First-principles data

Q: What does rev-vdW-DF2//r²SCAN+rVV10 give for tetrakis(dimethylamido)hafnium adsorbed on a full inhibitor layer of acetic acid (bound by AcOH → C2H3O2* + ½ H2; 6.8 per nm²), less one molecule per cell, on bare Co(0001) (1.47 nm² cell) (remark: not checked against measurements; the inhibitors move aside, over an unknown barrier)?
A: The molecular adsorption energy (negative if bound) is -0.73 eV.